CaLaNi$_{2}$P$_{2}$ (space group P$\bar{3}$m1, trigonal) | DFT-r2SCAN | density of states at the Fermi level 0.33 per eV per atom
Zr$_{3}$Ni$_{2}$AuZn$_{3}$ (space group P$\bar{6}$2m, hexagonal) | DFT-r2SCAN | density of states at the Fermi level 0.57 per eV per atom
CrMnAs (space group P4/nmm, tetragonal) | DFT-r2SCAN | density of states at the Fermi level 0.16 per eV per atom
AgSn3Se6 (space group R3) | r2SCAN+rVV10 | density of states at the Fermi level 0.56 per eV per atom